First-principles data

the aqueous cleavage of the Si-N bond of Si(CH3)(NH2)2-NHSiH3 (a cluster model of SiCN) by H2PO4⁻, 3 further explicit waters, etchant at 1 mol/L, associative path; ωB97M-V/SMD//B3LYP-D4 (remark: this method missed its lab check); Gibbs energy of the product complex relative to the separated reactants (25 °C): -56.4 kJ/mol
uncharged 180° domain wall in the SnS-prototype PbSnS$_2$ monolayer with tin and sulfur above and lead and sulfur below, wall initially centred on an upper-metal row, two walls per 10-cell supercell; PBEsol (remark: not checked against measurements; the walls overlap; the wall may be at a saddle, and functionals differ widely); wall energy (negative if stripes are preferred): 3.11 meV/Å; peak polar displacement between the walls as a share of the uniform layer's: 0.73